Computed values

Q: What does DFT-PBEsol give for Al₂PtRu [No. 123]?
A: The E_form is -0.93 eV per atom.